Simulation summary

We ran r2SCAN+rVV10 on monoclinic P21/c Hf0.5Zr0.5O2 doped with 6.25% Si on the cation sites (clamped to the polar phase's (001) plane at 0% biaxial strain, in its own lowest orientation, one quasi-random Hf15Zr15Si2O64 cell) (remark: the monoclinic phase is strongly distorted) and found that its mean net Bader charge of Si is 3.30 e, its mean net Bader charge of Hf is 2.72 e, its mean net Bader charge of Zr is 2.69 e and its mean net Bader charge of O is -1.37 e.
When the fragmentation of gas-phase Hf(OH)4⁺ to OH⁺ and neutral Hf(OH)3 is calculated with ωB97M-V//ωB97X-D3(BJ) (remark: not checked against measurements), the ΔE of dissociation at 0 K is 8.18 eV.
When scandium-doped wurtzite GaN (8.33% of cation sites) ((0001) film at -2% biaxial strain, one quasi-random Ga44Sc4N48 cell, uniform polarization reversal through the layered hexagonal structure) is calculated with PBEsol, the spontaneous polarisation along c, taken as half the switched charge is 138.7 μC cm⁻².
We ran HSE06 on an interfacial Ge dangling bond (Si₂Ge back-bonds) at SiO2 on unstrained Si0.25Ge0.75(001) (1.4 Å into the Si0.25Ge0.75 from interface 1, total charge 0, reaction: Ge• + H2 → Ge-H + H) (remark: one path at one site in one model; the released atom ends up bonded, not free; this method missed its lab check) and found that its formation energy of the initial state from the neutral dangling bond and gas-phase H2 is 0.20 eV, its ΔE_TS vs. DB⁰ + H2(g) is 1.59 eV, its final-state energy relative to the isolated neutral dangling bond and gas-phase H2 is 0.44 eV and its reaction energy ΔE_r with non-interacting reactants and non-interacting products is 1.47 eV.
When a Hf atom (bonded to 7 O at 2.07 to 2.26 Å; 5.2 Å into the amorphous HfO2 from the interface at the N face (000-1) of GaN) in a stack of HfO2-on-GaN heterostructure with (0001) substrate orientation is calculated with r2SCAN ΔSCF on HSE06 geometries (remark: atoms' shifts narrowly missed their lab check; one small model of the interface; the frozen core made Hf's shifts 21% too large in test molecules), the Hf 4f BE shift (reference: mean peak position inside the amorphous HfO2 film) is 0.13 eV.
We ran HSEsol on a Zn antisite on the Ga site adjacent to a Zn antisite on the Ga site in IGZO (InGaZnO4) [P2/m, #10] (with its cations ordered, in its lowest form at each charge) (remark: not checked against measurements) and found that its (0/+) defect level above the top of the valence band is 0.02 eV, its pressure coefficient of ε(+1/0) − E_V is 5 meV/GPa and its ∂(E_CBM − ε(+1/0))/∂P is 18 meV/GPa.
We ran PBEsol + Boltzmann transport on fcc Cu(100) with an ordered (1×1) O monolayer (primitive surface cell) (remark: the same calculation in r2SCAN missed its lab check; the layer's order was imposed; the layer has no moiré or disorder to scatter from) and found that its 1 − p, with p the Fuchs specularity parameter (0 for specular reflection) is 0.003 and its resistivity increase due to surface scattering times film thickness, per surface, for thick films is 0.03 μΩ cm nm.
When the model's 15 O atoms bonded to one Al and one Si in the amorphous SiO2 in a stack of a-Al2O3-coated a-SiO2 is calculated with PBEsol on HSE06 geometries (remark: atoms' shifts narrowly missed their lab check; one small model of the interface; includes this model's interface dipole), the average initial-state binding-energy shift ΔE_B of the O 1s level from its mean in the interior of the amorphous Al2O3 is -0.48 eV, the lowest initial-state contribution to the oxygen 1s chemical shift from the mean peak position inside the amorphous Al2O3 is -0.96 eV and the O 1s ΔBE_max (initial state, vs. a-Al2O3 interior mean) is -0.03 eV.
When the encounter complex in the gas-phase protolytic reaction of Ga(CH3)3 with H2O2 yielding Ga(CH3)2(OOH) and CH4 (singlet) is calculated with ωB97X-D3(BJ), the distance between the Ga and C atoms whose bond is broken in the reaction is 2.00 Å, the Mayer bond index of the Ga-C bond that the reaction cleaves is 0.96, the distance between the H and O atoms whose bond is broken in the reaction is 0.98 Å, the Mayer bond index of the H-O bond that the reaction cleaves is 0.95, the distance between the Ga and O atoms that become bonded in the reaction is 2.26 Å and the Ga–O Mayer BO (bond made in the reaction) is 0.26.
We ran HSE06 on r2SCAN+rVV10 geometries on wurtzite GaN with La on 8.33% of the cation sites ((0001) film at -2% biaxial strain, one quasi-random Ga44La4N48 cell, uniform polarization reversal through the layered hexagonal structure) (remark: not checked against measurements) and found that its polarization switching barrier is 533.6 meV per formula unit.
When substitutional P on the Si site in B20 cobalt monosilicide [P2_13, #198] is calculated with r2SCAN (remark: a doubtful electronic state; not checked against measurements), the Ω_rel is -0.6 Å^3, the slope of the defect formation energy versus biaxial strain in the (001) plane (tensile positive) is 12 meV/% and the slope of defect formation energy vs. axial tensile strain, uniaxial stress in the [100] direction is 4 meV/%.
We ran rev-vdW-DF2 on the surface reaction COOH* → CO2* + H* on the Si-terminated MnP-type RhSi(011) surface (axes b < a < c) (remark: not checked against measurements) and found that its reaction energy relative to isolated adsorbed species, without coadsorbate interactions is -0.18 eV.
When substitutional Hf on the Si site adjacent to an interstitial H atom in alpha-quartz silica [P3_221, #154] (net spin 1 μB at charge 0 and 0 μB at charge -1, in a metastable form at charge 0) is calculated with HSE06 + one-dimensional multiphonon theory (remark: one charge is never the lowest (negative U); one vibration describes it poorly; near or past the s-wave limit, so it only shows fast capture; depends on where the coupling is taken; such values missed their lab check badly, and real capture can be far faster), the direct MPE electron capture cross section at 300 K (initial charge 0) is 1.8e-14 cm², the direct MPE electron capture cross section at 150 K (initial charge 0) is 1.8e-14 cm², the direct MPE electron capture cross section at 450 K (initial charge 0) is 2e-14 cm², the nonradiative electron capture coefficient at 300 K, direct multiphonon emission, for a center initially in charge state 0 is 3e-07 cm³/s and the E_a of the electron capture cross section around 300 K, defect initially in charge state 0 is 0.00 eV.
We ran detailed balance with unit sticking on r2SCAN+rVV10//rev-vdW-DF2 on Al(CH3)ClI adsorbed on Al-terminated γ-TiAl(110) (remark: the same calculation in rev-vdW-DF2 missed its lab check on binding energies; some starts fell apart, so it may be short-lived; the slab's lower magnetic state isn't used) and found that its base-10 logarithm of the desorption rate constant in s⁻¹ at 200 °C is -2.4, its base-10 logarithm of the desorption rate constant in s⁻¹ at 300 °C is 1.1 and its base-10 logarithm of the desorption rate constant in s⁻¹ at 400 °C is 3.5.
When an O atom (bonded to 2 In and 1 Ga; 2.63 Å from the defect) at interstitial H (charge -1; as H on metal; nearest metals Ga at 1.8 Å, In at 1.8 Å, In at 2.9 Å, Ga at 3.0 Å and Ga at 3.3 Å) in amorphous indium gallium oxide with an atomic In:Ga ratio of 2:1 is calculated with LAK on r2SCAN geometries (remark: such values missed their lab check; a learned potential made the glass; usually not the lowest form at this charge; the sign means little, as η is near 1), the ¹⁷O quadrupole coupling C_Q (eQV_zz/h) is -3.71 MHz.
We ran RPBE//rev-vdW-DF2 on the (11-21) facet of vanadium disilicide (VSi2) [P6_222, #180] (outer planes as cut: VSi2/VSi2/VSi/Si at depths of 0.0/0.4/0.7/0.8 Å) (remark: not checked against measurements) and found that its surface energy per unit area is 1.76 J/m2.
We ran ωB97M-V//r2SCAN+rVV10 on atomic O adsorbed on β-Si3N4(0001) with 6.0 Cl and 6.0 NH per nm² (coverage 0.67 per nm², reacted: OCl (with Cl from the surface, on Si)) (remark: not checked against measurements; other products may be lower) and found that its ΔE_ads, reactive, from the gas phase (exothermic < 0) is -2.73 eV.
We ran rev-vdW-DF2 + harmonic transition-state theory on C out-diffusion at Si-terminated PtSi(011) (axes b < a < c, 1.3 C atoms/nm², from its most stable site 2.37 to 4.73 Å deep to that up to 2.37 Å deep) (remark: not checked against measurements) and found that its log10 of the rate coefficient in 1/s at 200 °C is 5.6, its log10 of the rate coefficient in 1/s at 300 °C is 7.0 and its log10 of the rate coefficient in 1/s at 400 °C is 7.9.
We ran r2SCAN on substitutional Si on the Hf site in HZO (HfZrO4) [Pc, #7] (an ordered alloy, in its lowest form at each charge) (remark: not checked against measurements) and found that its (0/+) defect level above the top of the valence band is 0.37 eV, its pressure coefficient of ε(+1/0) − E_V is 3 meV/GPa and its ∂(E_CBM − ε(+1/0))/∂P is 10 meV/GPa.
When the reaction SiH2Cl* → SiHCl* + H* (decomposition of an adsorbed fragment; the group's H moves to a surface Si atom that is three or more bonds from its site, and its Si atom bonds to a surface Si atom that is two bonds from its site) at the two atoms of one dimer (Si-SiH2Cl and Si-Cl) on otherwise clean Si(001)-(2×1) surface (2.36 nm² cell) is calculated with transition-state theory on HSE06-D3(BJ)//r2SCAN+rVV10 (remark: r2SCAN+rVV10 missed its lab check on barriers; a bare dimer is flat rather than buckled in some state; a spin crossing wasn't calculated), the log10 of the rate constant in s⁻¹ at 400 °C is 5.6, the log10 of the rate constant in s⁻¹ at 600 °C is 7.2, the log10 of the rate constant in s⁻¹ at 800 °C is 8.3 and the log10 of the rate constant in s⁻¹ at 1000 °C is 9.0.
When Hf3Ge2 [P4/mbm, #127] (r2SCAN structure) is calculated with HSE06 + Boltzmann transport with a constant mean free path (remark: not checked against measurements), the orbital MR (B ⊥ I, Bλ = 100 T nm, three-axis average) is 0.59 %, the orbital MR (B ⊥ I, Bλ = 1000 T nm, three-axis average) is 23 %, the ordinary (orbital) longitudinal magnetoresistance averaged over three axes at a field–mean-free-path product of 100 T nm is 0.32 % and the ordinary (orbital) longitudinal magnetoresistance averaged over three axes at a field–mean-free-path product of 1000 T nm is 6.9 %.
We ran r2SCAN+rVV10 on monoclinic (P21/c) HfO2 with La on 12.5% and Ge on 6.25% of cation sites and compensating vacancies on 3.12% of O sites (stress-free, one quasi-random Hf26La4Ge2O62 cell) (remark: the monoclinic phase is strongly distorted) and found that its β angle is 98.0 deg and its crystal volume per cation-sublattice site is 35.25 Å^3.
When the etch reaction CoCl2(s) + 2 NMe3(g) → CoCl2(NMe3)2(g) of CoCl2 in its bulk form [R-3m] is calculated with ωB97M-V//r2SCAN+rVV10 (remark: only r2SCAN+rVV10 has a lab check's verdict), the overall reaction energy, normalised to the number of atoms removed is -0.33 eV.
When a missing O atom adjacent to a missing O atom in ferroelectric orthorhombic hafnium oxide (charge +1, spin 1/2, on the O site with 3 Hf at a mean 2.10 Å and the O site with 4 Hf at a mean 2.18 Å, about C1 symmetry, nucleus: Hf with 6 O at 2.10 to 2.21 Å, with the most spin) is calculated with r2SCAN on HSE06 geometries (remark: hardly checked against measurements for such a metal; the electron may be partly the host's own; the orbital term is left out, and may be large; the isotropic part lacks core polarization), the ¹⁷⁷Hf isotropic hyperfine parameter a_iso is 171 MHz and the ¹⁷⁷Hf anisotropic hyperfine parameter b (A∥ = a + 2b) is 11.5 MHz.
When an O vacancy holding two H (charge +1; as two H on metals; the missing O was bonded to 2 In and 1 Ga; nearest metals Ga at 1.7 Å, In at 2.1 Å, Zn at 3.1 Å, In at 3.3 Å and Zn at 3.3 Å) in a-In–Ga–Zn–O with cation ratio In:Ga:Zn = 5:1:6 is calculated with HSE06 on r2SCAN geometries (remark: not checked against measurements; a learned potential made the glass; the structure isn't a minimum in HSE06; this form is never the stable one in HSE06), the rms EPR linewidth ΔB_rms (whole pattern, In, Ga and H hyperfine structure) is 19.7 mT, the RMS field spread σ_B of the whole In, Ga and H EPR hyperfine pattern about its center of gravity (largest single-nucleus contribution excluded) is 9.4 mT and the unpaired-spin participation ratio relative to the cell size (about 160 atoms) is 0.032.
When H atom transfer from adsorbed CH3N(CH2)CCH2 to the Si-terminated NiSi2(111) surface, leaving CH2CN(CH2)CH2* is calculated with harmonic transition-state theory on optB88-vdW//rev-vdW-DF2 (remark: the same calculation in rev-vdW-DF2 missed its lab check on barriers; the barrier may be too low, as DFT didn't follow the whole path), the log10 k_f(200 °C) in s⁻¹ is 3.9, the log10 k_f(300 °C) in s⁻¹ is 5.4, the log10 k_f(400 °C) in s⁻¹ is 6.5 and the log10 of the backward rate constant in site⁻¹ s⁻¹ at 300 °C and unit coverages is 5.3.
We ran r2SCAN on F_O in amorphous In-Ga-Zn-O (In:Ga:Zn = 1:2:1) (charge +1, as a fluoride ion, with F bonded to Ga at 2.06 Å, Zn at 2.09 Å, In at 2.21 Å) (remark: a learned potential made the glass) and found that its highest defect-mode frequency in the harmonic, fixed-host approximation is 363 1/cm and its net Bader charge of that fluorine atom is -0.80 e.
We ran r2SCAN on V_HfV_Si in hafnium disilicide (HfSi2) [Cmcm, #63] (remark: not checked against measurements; a lower path may exist) and found that its migration volume ΔV_m along [001] is 0.8 Å^3, its Vineyard attempt frequency along c is 41 THz and its magnitude of the imaginary frequency at the saddle point along c is 2.5 THz.
We ran PBEsol on the band of the S-C stretch of CH2 bonded to C and S (mixed with the skeletal bend at Ru bonded to 9 Ru and S; one mode per cell) at the reacting site after the step EtSH → SEt* + H* (EtSH dissociates at a bond to H) on Ru(0001) (clean) (1.0 nm² cell) (remark: not checked against measurements; the product may have lower forms) and found that its I_IR per cell (E ⊥ surface) is 1.9 km/mol.
We ran DD-PBE0 on HSE06 geometries on a missing O atom adjacent to an interstitial H atom in monoclinic zirconia [P2_1/c, #14] (charge -2, spin 1/2, on the O site with 4 Zr at a mean 2.21 Å, about C1 symmetry, nucleus: Zr with 6 O at 2.11 to 2.29 Å, with the most spin) and found that its N↑ − N↓ in the atom's Voronoi cell is 0.268 electrons.
We ran harmonic transition-state theory on rev-vdW-DF2 on the reaction Ru(tmm)(CO)3* → Ru(CH2C(CH)CH2)(CO)3* + H* on Al-terminated RuAl(100) precovered with 1.9 tmm per nm² (1.61 nm² cell, tmm: trimethylenemethane) (remark: this method missed its lab check on clean surfaces' barriers; any barrier to entering the layer is left out; may be too fast, as any rise to the separated fragments isn't counted) and found that its log10 γ (reaction probability per gas-phase collision with the surface, no blocking by the layer, 300 °C) is -1.0.
We ran PBEsol on randomly placed Si atoms on Ti sites in TiSi2 [Cmcm] (12.1 per 100 lattice sites, or 36% of the Ti sites) (remark: the lattice partly rebuilt itself on relaxing; not fully relaxed) and found that its N(E_F) is 0.34 states/(eV atom).